First-principles data

## short-circuited Mo(110)/Pca2_1-Hf0.5Zr0.5O2(001)/Mo(110) heterostructure, 8 cation planes thick, ordered alloy, bcc Mo strained to fit the film, abrupt single-domain model, polarization counted from cubic fluorite, with Hf in place of all the outermost cations at its top interface, polarized away from the top interface, at the interface that the polarization points toward
r2SCAN+rVV10 results
remark: not checked against measurements
areal density of contacts from the film's O to the electrode's Mo: 11.4 per nm²
shortest length of contacts from the film's O to the electrode's Mo: 2.12 Å
mean length of contacts from the film's O to the electrode's Mo: 2.18 Å
areal density of contacts from the film's Hf to the electrode's Mo: 13.9 per nm²
shortest length of contacts from the film's Hf to the electrode's Mo: 2.80 Å
mean length of contacts from the film's Hf to the electrode's Mo: 3.26 Å